FeSi-type RuSi (space group P213), -0.5% strain applied along the [110] axis / HSE06 / calculated density: 8.369 g cm⁻³ / ⟨dNN⟩: 2.361 Å / shortest center-to-vertex distance in the Si coordination polyhedron: 2.358 Å / longest Si–neighbour distance in the first coordination sphere: 2.916 Å / avg. transverse strain εT: 0.133 % [experimental value: unstrained RuSi (cubic, T^4, P213): density 8.3 g/cm³]
NaErO2 (space group I41/amd) / PBEsol / heat of formation: -2.71 eV/atom
ZrNbCO (space group P4/mmm) / PBEsol / lowest optical phonon frequency at Γ (imaginary shown as negative): 98.86 cm-1 / phonon-induced electrical resistivity parallel to the basal plane at 300 K: 19.91 micro-ohm cm / e-ph resistivity at 300 K (I ∥ c): 42.02 micro-ohm cm / total EPC strength λ: 1.013 / electron MFP at 300 K: 3.266 nm
CsKNaSb (space group P-3m1), -3% strain applied along the [11-20] axis / PET-OMat-S (machine-learned potential) / strain energy Es: 2.481 meV per atom / σ (uniaxial, tension positive): -0.615 GPa
MgZnO2 (space group P63mc), at 3 GPa / rigid-ion Morse (force field) / cell volume per atom: 11.6 Å3/atom
Cd4S3Te (space group Cm), uniaxial ε_[100] = -1.5%, ε⊥ = 0 / HSE06 / lowest optical phonon frequency at Γ (imaginary shown as negative): 32.76 cm-1
MgZnSn (space group P63mc) / PBEsol / bulk elastic modulus: 55 GPa
ZnSiN2 (space group R-3m) / PET-OMat-S+D3(BJ) (machine-learned potential) (remark: without LO-TO splitting) / highest Γ-point phonon frequency: 734 cm-1